Simulation summary

La8C3NCl4 [No. 166] was studied in r2SCAN meta-GGA, where its electrons per atom (filled shells, La 5d) equals 1.9, its band centre from the Fermi level (filled shells, La 5d) equals -2.27 eV, its electrons per atom (filled shells, La 4f) equals 0.2, its band centre from the Fermi level (filled shells, La 4f) equals -2.27 eV, its electrons per atom (filled shells, C 2p) equals 3.1 and its band centre from the Fermi level (filled shells, C 2p) equals -1.71 eV. Within r2SCAN meta-GGA, Cs2Cu5Se4 [Cmcm] is found to have an electrons per atom (filled shells, Cs 5p) of 6.0, a band centre from the Fermi level (filled shells, Cs 5p) of -9.19 eV, an electrons per atom (filled shells, Cu 3d) of 9.8, a band centre from the Fermi level (filled shells, Cu 3d) of -2.29 eV, an electrons per atom (filled shells, Se 4p) of 5.0 and a band centre from the Fermi level (filled shells, Se 4p) of -3.29 eV. Zn2Ga5 [No. 166] was studied in r2SCAN meta-GGA, where its electrons per atom (filled shells, Zn 3d) equals 9.9, its band centre from the Fermi level (filled shells, Zn 3d) equals -7.88 eV, its electrons per atom (filled shells, Ga 4s) equals 1.3, its band centre from the Fermi level (filled shells, Ga 4s) equals -5.82 eV, its electrons per atom (filled shells, Ga 4p) equals 2.1 and its band centre from the Fermi level (filled shells, Ga 4p) equals -3.75 eV. Within r2SCAN meta-GGA, Sc3NiAl3Ge2 [No. 189] is found to have an electrons per atom (filled shells, Ge 4s) of 1.3, a band centre from the Fermi level (filled shells, Ge 4s) of -9.46 eV, an electrons per atom (filled shells, Ge 4p) of 3.2 and a band centre from the Fermi level (filled shells, Ge 4p) of -3.42 eV. Zn2SiO4-V was studied in r2SCAN meta-GGA, where its electrons per atom (filled shells, Zn 3d) equals 9.9, its band centre from the valence band top (filled shells, Zn 3d) equals -4.72 eV, its electrons per atom (filled shells, Si 3p) equals 0.9, its band centre from the valence band top (filled shells, Si 3p) equals -5.41 eV, its electrons per atom (filled shells, O 2p) equals 5.3 and its band centre from the valence band top (filled shells, O 2p) equals -3.68 eV. Within r2SCAN meta-GGA, RbAgYF5 [No. 15] is found to have an electrons per atom (filled shells, F 2p) of 5.7 and a band centre from the valence band top (filled shells, F 2p) of -3.37 eV. Within r2SCAN meta-GGA, RbNdO2 [R-3m] is found to have an electrons per atom (filled shells, Rb 4p) of 5.9, a band centre from the valence band top (filled shells, Rb 4p) of -9.89 eV, an electrons per atom (filled shells, Nd 5d) of 1.3, a band centre from the valence band top (filled shells, Nd 5d) of -1.40 eV, an electrons per atom (filled shells, O 2p) of 5.0 and a band centre from the valence band top (filled shells, O 2p) of -0.87 eV. TaCo3Zn2 [No. 65] was studied in r2SCAN meta-GGA, where its electrons per atom (filled shells, Ta 5d) equals 4.3, its band centre from the Fermi level (filled shells, Ta 5d) equals -3.10 eV, its electrons per atom (filled shells, Co 3d) equals 8.0, its band centre from the Fermi level (filled shells, Co 3d) equals -2.17 eV, its electrons per atom (filled shells, Zn 3d) equals 9.9 and its band centre from the Fermi level (filled shells, Zn 3d) equals -7.35 eV. Within r2SCAN meta-GGA, RhPdSn [No. 62] is found to have an electrons per atom (filled shells, Sn 5p) of 2.5 and a band centre from the Fermi level (filled shells, Sn 5p) of -4.11 eV. Within r2SCAN+rVV10, KVOCl4 [No. 5] is found to have an electrons per atom (filled shells, K 3p) of 6.0, a band centre from the valence band top (filled shells, K 3p) of -11.39 eV, an electrons per atom (filled shells, V 3d) of 3.1, a band centre from the valence band top (filled shells, V 3d) of -3.30 eV, an electrons per atom (filled shells, O 2p) of 4.5 and a band centre from the valence band top (filled shells, O 2p) of -3.55 eV. Within r2SCAN meta-GGA, NaLaNb2O7 [I-4m2] is found to have an electrons per atom (filled shells, O 2p) of 4.9 and a band centre from the valence band top (filled shells, O 2p) of -2.37 eV. Within r2SCAN meta-GGA, BaCo2Ga9 [P6/mmm] is found to have an electrons per atom (filled shells, Ga 4p) of 2.2 and a band centre from the Fermi level (filled shells, Ga 4p) of -3.90 eV. C6H22N2O6P2 [No. 14] was studied in r2SCAN+rVV10, where its electrons per atom (filled shells, C 2p) equals 3.1, its band centre from the valence band top (filled shells, C 2p) equals -3.58 eV, its electrons per atom (filled shells, H 1s) equals 0.7, its band centre from the valence band top (filled shells, H 1s) equals -4.54 eV, its electrons per atom (filled shells, P 3p) equals 1.5 and its band centre from the valence band top (filled shells, P 3p) equals -4.76 eV. SrPb5Se6 [No. 12] was studied in r2SCAN+rVV10, where its electrons per atom (filled shells, Pb 6s) equals 1.9, its band centre from the valence band top (filled shells, Pb 6s) equals -7.26 eV, its electrons per atom (filled shells, Pb 6p) equals 1.6, its electrons per atom (filled shells, Se 4p) equals 4.7 and its band centre from the valence band top (filled shells, Se 4p) equals -2.11 eV. Within r2SCAN meta-GGA, Sc3Hf4Zr2 [No. 2] is found to have an electrons per atom (filled shells, Sc 3d) of 1.8, a band centre from the Fermi level (filled shells, Sc 3d) of -1.10 eV, an electrons per atom (filled shells, Hf 5d) of 3.1, a band centre from the Fermi level (filled shells, Hf 5d) of -1.34 eV, an electrons per atom (filled shells, Zr 4d) of 3.2 and a band centre from the Fermi level (filled shells, Zr 4d) of -1.38 eV. PbY2CoO6 [No. 14] was studied in r2SCAN+U, where its electrons per atom (filled shells, Pb 6s) equals 0.9, its band centre from the valence band top (filled shells, Pb 6s) equals -7.83 eV, its electrons per atom (filled shells, Pb 6p) equals 0.9, its band centre from the valence band top (filled shells, Pb 6p) equals -4.21 eV, its electrons per atom (filled shells, Y 4d) equals 1.2 and its band centre from the valence band top (filled shells, Y 4d) equals -3.30 eV. Mg6Ni16Ge7 [No. 225] was studied in r2SCAN meta-GGA, where its electrons per atom (filled shells, Ni 3d) equals 9.0, its band centre from the Fermi level (filled shells, Ni 3d) equals -1.98 eV, its electrons per atom (filled shells, Ge 4s) equals 1.5, its band centre from the Fermi level (filled shells, Ge 4s) equals -9.99 eV, its electrons per atom (filled shells, Ge 4p) equals 3.5 and its band centre from the Fermi level (filled shells, Ge 4p) equals -4.44 eV. Within r2SCAN+rVV10, Rb3CePm2Se6 [No. 12] is found to have an electrons per atom (filled shells, Rb 4p) of 6.0, a band centre from the valence band top (filled shells, Rb 4p) of -11.68 eV, an electrons per atom (filled shells, Ce 5d) of 1.7, an electrons per atom (filled shells, Ce 4f) of 1.2, a band centre from the valence band top (filled shells, Ce 4f) of -0.21 eV and an electrons per atom (filled shells, Pm 5d) of 1.8. Ni4Al [I4/m] was studied in r2SCAN meta-GGA, where its electrons per atom (filled shells, Ni 3d) equals 8.9, its band centre from the Fermi level (filled shells, Ni 3d) equals -2.11 eV, its electrons per atom (filled shells, Al 3p) equals 2.6 and its band centre from the Fermi level (filled shells, Al 3p) equals -4.23 eV. Within r2SCAN meta-GGA, ZnGa11 [No. 191] is found to have an electrons per atom (filled shells, Zn 3d) of 10, a band centre from the Fermi level (filled shells, Zn 3d) of -7.53 eV, an electrons per atom (filled shells, Ga 4s) of 1.2, a band centre from the Fermi level (filled shells, Ga 4s) of -5.26 eV, an electrons per atom (filled shells, Ga 4p) of 1.8 and a band centre from the Fermi level (filled shells, Ga 4p) of -4.37 eV. Within r2SCAN meta-GGA, Ba2HfZrN4 [No. 99] is found to have an electrons per atom (filled shells, N 2p) of 4.3 and a band centre from the valence band top (filled shells, N 2p) of -1.79 eV. Within r2SCAN+rVV10, Pb2MgSnCl8 [No. 10] is found to have an electrons per atom (filled shells, Pb 6s) of 2.0, a band centre from the valence band top (filled shells, Pb 6s) of -6.55 eV, an electrons per atom (filled shells, Pb 6p) of 1.2, an electrons per atom (filled shells, Sn 5s) of 2.0, a band centre from the valence band top (filled shells, Sn 5s) of -4.53 eV and an electrons per atom (filled shells, Sn 5p) of 1.3. Within r2SCAN+rVV10, Tl5InCl6 [No. 12] is found to have an electrons per atom (filled shells, Tl 6s) of 1.9, a band centre from the valence band top (filled shells, Tl 6s) of -3.96 eV, an electrons per atom (filled shells, Tl 6p) of 0.8, an electrons per atom (filled shells, In 5s) of 1.9, a band centre from the valence band top (filled shells, In 5s) of -2.21 eV and an electrons per atom (filled shells, In 5p) of 0.8. Within r2SCAN+rVV10, NH4InCl3 [No. 1] is found to have an electrons per atom (filled shells, In 5p) of 0.7, a band centre from the valence band top (filled shells, In 5p) of -3.23 eV, an electrons per atom (filled shells, Cl 3p) of 5.5 and a band centre from the valence band top (filled shells, Cl 3p) of -2.39 eV.